Calculated properties

- monoclinic Ga2Al3N3As2 in C2: PET-MAD-S 1.6 (machine-learned potential) formation energy -0.7 eV/atom
- monoclinic RuMgO4 in P2/c: DFT-r2SCAN formation energy -1.6 eV/atom
- monoclinic ordered Hf0.5Ti0.5SSe in Pm, 2D sheet, number of layers: 1: PET-OMAD-S (machine-learned potential) (remark: doubtful: it includes the strain energy of another functional's geometry) formation energy -1.3 eV/atom
- orthorhombic ZnSn2O3 in Pmmn: r²SCAN+D3(BJ) formation energy -1.3 eV/atom
- orthorhombic ordered Ti2PtSi1.5Ge0.5 in Amm2: rev-vdW-DF2 (remark: doubtful: it includes the strain energy of another functional's geometry) formation energy -0.8 eV/atom
- monoclinic AuAgS2 in C2/m: SevenNet-0 (machine-learned potential) formation energy 0.0 eV/atom
- trigonal Sn2PbSe2Te in P3m1: DFT-HSE06 formation energy -0.4 eV/atom
- Ti6Ga2As in P-62m: rMS-RPBEl (remark: doubtful: it includes the strain energy of another functional's geometry) formation energy -0.6 eV/atom
- monoclinic Cu2Ag4AsPSe8 in C2: DFT (LDA) (remark: doubtful: it includes the strain energy of another functional's geometry) formation energy 0.0 eV/atom
- Ca2LaNi in P4mm: DFT-PBEsol formation energy -0.1 eV/atom
- triclinic Sn3HfCd4O12 in P-1: SevenNet-0 (machine-learned potential) formation energy -1.7 eV/atom
- trigonal ordered LiBa0.5Sr0.5Bi in P-3m1: DFT-HSE06 formation energy -1.0 eV/atom
- Cs6BiSbTe6 in R3m: DFT-r2SCAN formation energy -1.0 eV/atom
- monoclinic Sn6Cu4AuCo in C2/m: DFT-HSE06 (remark: doubtful: it includes the strain energy of another functional's geometry) formation energy 0.0 eV/atom
- monoclinic ordered Cs0.5K0.5NaTe0.5Se0.5 in Pm: DFT-HSE06 formation energy -1.2 eV/atom
- monoclinic ordered Ga2Se0.5S1.5Te in Cm: PET-MAD-S 1.6 (machine-learned potential) formation energy -0.7 eV/atom